Simulation summary

RPBE predicts that a single Ru adatom at a close-packed step of fcc Co(100) (remark: the same calculation in r2SCAN+rVV10 missed its lab check on metal adatoms; one such structure, met by chance) has an adsorption energy from the free atom, once it has entered or rearranged the surface of -5.040 eV.
r2SCAN meta-GGA predicts that an O vacancy with 2 Al in place of Zr and Hf beside it near the interface of orthorhombic Hf0.5Zr0.5O2(100) on amorphous SiO2 (depth into orthorhombic Hf0.5Zr0.5O2 from interface 1: 0.7 Å) (remark: one site in one model; not checked against measurements) has a passivation reaction energy (negative if exothermic) exchanging atoms with fcc Al, hcp Zr and hcp Hf (Fermi level at mid-gap of orthorhombic Hf0.5Zr0.5O2) of 3.61 eV.
rev-vdW-DF2 gives SiF2N(CH3)2* → N(CH3)2* + SiF2* on Si-terminated IrSi(011) (b < a < c) (remark: this method missed its lab check) an activation barrier from the adsorbed reactant of 0.54 eV.
DFT (PBEsol) predicts that wurtzite AlN with Mg on 25% of the cation sites and Sn on 25% of the cation sites (stress-free, one quasi-random Al24Mg12Sn12N48 cell, single domain) (remark: not checked against measurements) has a piezoelectric constant e33 of 1.60 C/m², a piezoelectric constant e31 of -0.64 C/m², a piezoelectric constant e15 of -0.41 C/m² and a piezoelectric constant e31,f of a clamped film of -1.21 C/m².
LAK on r2SCAN geometries predicts that an O atom (bonded to 2 Ga and 1 Zn at 1.85 to 2.11 Å) in InGaZnO4 in the amorphous phase (pristine, quenched model 3) (remark: such values missed their lab check; a learned potential made the glass) has a quadrupole coupling C_Q of ¹⁷O of 4.68 MHz.
harmonic transition-state theory on optB88-vdW//rev-vdW-DF2 predicts that the reaction SiOC(CH3)(CHC(CH3)(O))* → acac* + Si* on Mo(111) (acac: acetylacetonate) (remark: the same calculation in rev-vdW-DF2 missed its lab check on barriers; the barrier may be too low, as DFT didn't follow the whole path) has a log10 of the forward rate constant in s⁻¹ (200 °C) of 8.8, a log10 of the forward rate constant in s⁻¹ (300 °C) of 9.6, a log10 of the forward rate constant in s⁻¹ (400 °C) of 10.1 and a log10 of the backward rate constant in s⁻¹ (300 °C, per site at unit coverages) of 3.0.
HSE06 on r2SCAN geometries gives an O atom (bonded to 1 In and 2 Ga at 1.84 to 2.18 Å) in amorphous In-Ga-Zn oxide (In:Ga:Zn = 3:1:2) (defect-free, quenched sample 3) (remark: such values missed their lab check; a learned potential made the glass) a quadrupole coupling C_Q of ¹⁷O of 5.23 MHz.
B3LYP-D4/C-PCM gives the third intermediate in the aqueous cleavage of the Si-Si bond of SiH2(OH)-SiF3 (a cluster model of silicon) by water (3 further explicit waters, in pure water, associative path; at this point: with the bond broken and a new group on the center) a Si-Si distance (bond to the leaving group) of 4.481 Å.
r2SCAN+rVV10 gives the (10-10)-plane 180° domain wall of wz-Al0.917Sc0.083N (zigzag-type IDB*, one random solid-solution snapshot, N = 216 sites) a lattice constant a (of a single domain) of 3.141 Å and a lattice constant c (of a single domain) of 4.993 Å.
HSE06 hybrid DFT gives interstitial C in As2Se3 (C2/m) (with the pure elements as reservoirs) (remark: a lower state may be missing; not checked against measurements) a formation energy with Fermi level in mid gap of 3.14 eV, a most stable charge with Fermi level in mid gap of -2 e, a formation energy with Fermi level at valence band top (charge +4) of 1.98 eV, a formation energy with Fermi level at valence band top (charge +2) of 2.17 eV and a formation energy with Fermi level at valence band top (charge -2) of 4.16 eV.
r2SCAN+rVV10 gives an isolated HfO2(111) slab of 5 cation planes built from the cubic P-43m phase (at -3% biaxial strain, bare, held to its symmetry) (remark: not checked against measurements; keeps its phase only while its symmetry is held) a surface energy (mean of both faces, relative to the equally strained crystal) of 1.20 J/m2, an energy relative to the bulk monoclinic (P21/c) phase without strain of 514.1 meV per cation, an energy above the lowest structure found for this film of 5 meV per cation and a vacuum level at the polarization's positive face minus that at its negative face of -0.58 eV.
r2SCAN on HSE06 geometries gives an oxygen vacancy paired with fluorine at the oxygen position in α-quartz SiO2 (charge 0, spin 1/2, about C1 symmetry, nucleus: O with 2 Si at 1.62 to 1.65 Å, 1.65 Å from the atom with the most spin, the lower in isotropic coupling's size of 2 such) a quadrupole coupling eQVzz/h of ¹⁷O of -4.64 MHz and a net spin on the atom (in its Voronoi cell) of 0.063 electrons.
r2SCAN-D4//ωB97X-D3(BJ) predicts that gaseous Rh(OMe)3 (name: trimethoxorhodium) has an electronic energy of the triplet relative to the singlet of 0.31 eV.
PW6B95-D3(BJ)//ωB97X-D3(BJ) gives the gas-phase reaction HfCpCl3 + Si(OOH)(OSiH3)3 → Hf(OOSi(OSiH3)3)Cl3 + CpH (second reactant: a molecular model of a hydroperoxide; surface modeled: silica) (remark: not checked against measurements; the new group bends back onto the metal, which a surface may not allow) a reaction enthalpy at 298 K of -15.9 kJ/mol.
transition-state theory on RPBE//r2SCAN+rVV10 gives the etch step (*Ge)(*Si)(*SiF)SiF + HF(g) → (*Ge)(*Si)SiF2 + *SiHF (HF breaking the Si-Si dimer bond; Ge in place of one of the site's Si neighbours) on Si(100) 2×1 with both atoms of every dimer bearing one F (1.18 nm² surface cell) (remark: r2SCAN+rVV10 missed its lab check on barriers) a log10 of the rate of crossing the barrier in s⁻¹ (from the gas at 1 Torr, per free site, 25 °C) of -21.8, a log10 of the rate of crossing the barrier in s⁻¹ (from the gas at 1 Torr, per free site, 250 °C) of -11.1 and a log10 of the rate of crossing the barrier in s⁻¹ (from the gas at 1 Torr, per free site, 600 °C) of -5.3.
RPBE//rev-vdW-DF2 gives TiNF3 adsorbed on N/Ti-terminated TiN(100) (remark: the same calculation in rev-vdW-DF2 missed its lab check) a formation energy (against Ti(s), HF(g), NH3(g) and H2(g)) of -5.27 eV.